## beta-Si3N4 in P63/m, interstitial Ag, net spin 0 μB at charge -1 and 1 μB at charge -2
HISS results
remark: one charge is never the lowest (negative U); such values missed their lab check
vertical defect-to-conduction-band transition energy, initial charge -2: 2.15 eV
classical (Franck-Condon) emission energy for radiative hole capture at charge -2: 4.47 eV

## initially bare monoclinic HfO2 (-111) surface after exchanging 10.7 O nm⁻² for 2 F apiece, removal of one surface atom as HfF4(g), A = 1.31 nm² per surface cell
rev-vdW-DF2//r²SCAN+rVV10 results
remark: not checked against measurements; a rebuilt layer, which a real surface needn't reach; an upper bound
energy cost of removal at the easiest site found, with any ligands abstracted from the surface: 2.77 eV

## dipolar dissociation (DD) channel e⁻ + Ga(NCO)3 → [NCO]⁻ + [Ga(NCO)2]⁺ + e⁻ (gas phase)
PBE0-D3(BJ)//ωB97X-D3(BJ) results
remark: not checked against measurements
thermodynamic energy threshold E_thr at 0 K: 8.77 eV

## HfO2 with the monoclinic P21/c structure, In acceptors on 18.8% of the cation sublattice, O-site vacancies (4.69%) providing charge compensation, zero stress, one Hf26In6O61 special quasirandom structure (SQS)
r²SCAN+rVV10 results
remark: not checked against measurements
energy relative to the polar orthorhombic Pca2_1 phase: -35.7 meV per formula unit

## zinc telluride in F-43m, substitutional S solute on the Te site at a coherent (111) twin boundary, rotation-type twin, total supercell charge 0
DFT (r2SCAN) results
remark: not checked against measurements
segregation energy at the site closest to the fault plane (negative = bound): 0.010 eV
ΔE_seg (most favorable site near the fault, negative = segregation favored): 0.001 eV
Δγ per 1% of sites (dilute random solution estimate): -0.1 mJ/m²

## gaseous WF6(SMe2)⁺, doublet, in loosely held pieces, cation of: (dimethyl sulfide)hexafluorotungsten
ωB97X-D3(BJ) results
minimum W-F distance: 1.815 Å
W–S distance: 3.994 Å

## bare Cu(111), ordered monolayer of the sulfonic acid C4H10O3S (R-SO3H → RSO3* + ½ H2, R = butyl), 4.55 molecules per nm², 1 per cell
optB88-vdW on rev-vdW-DF2 geometries results
remark: this kind of calculation missed its lab check; such changes were mostly too negative; noisy by about 0.05 eV
work function change upon coating: -0.09 eV

## low-density amorphous SiO2, one HF molecule, lowest-energy site in one cell, centered 2.65 Å from the nearest atom of the pristine glass, shortest contact H–O 1.71 Å
rev-vdW-DF2 on r²SCAN+rVV10 geometries results
remark: not checked against measurements; the glass is a bond-switching model
solution energy E_sol (gas-phase reference, negative = bound): -0.40 eV

## reactant complex of the gas-phase oxidative addition Ir(acac) + CH3OH → IrH(CH3O)(acac), singlet; acac: acetylacetonate
PW6B95-D3(BJ)//ωB97X-D3(BJ) results
remark: not checked against measurements
ΔH_298 with respect to the isolated reactants: -113.2 kJ mol⁻¹

## CH3CNHC adsorbed on Rh(111)
rev-vdW-DF2 results
net atoms-in-molecules (AIM) charge of the adsorbate: -0.18 e
work function change upon adsorption at one adsorbate per 1.01 nm²: -1.15 eV
wavenumber of the stiffest harmonic adsorbate mode: 3338 1/cm

## bare Mo(110), C atom (in CH3In; bonded to 3 H and In) of reacted InMe3 (split into CH3In (on Mo) and 2 × CH3 (on Mo)), coverage 0.89 per nm²
r²SCAN ΔSCF on r²SCAN+rVV10 geometries results
remark: its lab check passed, but had no case like this; other products may be lower; a charge-transfer final state, so the main line may lie higher
C 1s binding energy (referenced to the Fermi level, calibrated to one measured line): 283.56 eV

## clean Si(100)-p(2×2) surface with asymmetric dimers, intact adsorbed TaF5, areal coverage of 0.85 per square nanometer
r²SCAN on r²SCAN+rVV10 geometries results
remark: partly dissociated, with a bond stretched by over 18%
vacuum level with the adsorbate relative to that of the adsorbate-free surface: 0.13 eV

## O(2×2)/Ru(0001) surface with hcp-site O at 1/4 ML coverage, N atom (bonded to 2 C and Ti; one of 2 alike) of intact adsorbed Ti(NMe2)4, areal coverage of 0.99 per square nanometer
r²SCAN+rVV10 results
minimum bond distance r_min(N–C): 1.44 Å
longest N–C bond: 1.45 Å
d_N-Ti: 1.90 Å
height relative to the topmost heavy atom of the surface before adsorption: 2.6 Å

## Ta(CH3)Cl2_ads → Ta(CH3)Cl_ads + Cl_ads on aluminum-terminated Al3Ta(110)
optB88-vdW//rev-vdW-DF2 results
remark: this method puts whole depositions too far uphill
reaction energy relative to isolated adsorbed species, without coadsorbate interactions: 0.18 eV

## a-As2Se3, reaction As-As + H2O → As-OH + H-As of one molecule with one As-As bond, at one 2.55 Å bond picked as typical, with the attacked As bonded to 2 Se and 1 As, and the leaving As to 2 Se and 1 As at angles of 101° and 103° to the bond
PBE0-D3(BJ) on r²SCAN+rVV10 geometries results
remark: the same calculation in r2SCAN+rVV10 missed its lab check on reaction energies; a learned potential made the glass; the attacked bond doesn't fully break
energy of reaction from the separated gas molecule and glass, negative when energetically favored: 1.26 eV

## gaseous Mo(Me-amd)2, name: bis(N,N'-dimethylacetamidinato)molybdenum
ωB97M-V//ωB97X-D3(BJ) results
remark: the ion is at best metastable
Mo(4d) character of the attached electron's orbital in the anion's rearranged structure: 53 %
N(2p) character of the attached electron's orbital in the anion's rearranged structure: 21 %
C(2p) character of the attached electron's orbital in the anion's rearranged structure: 12 %
Mo(5s) character of the attached electron's orbital in the anion's rearranged structure: 7 %
H(1s) character of the attached electron's orbital in the anion's rearranged structure: 4 %
r_rms of the excess-electron orbital (rearranged anion): 1.9 Å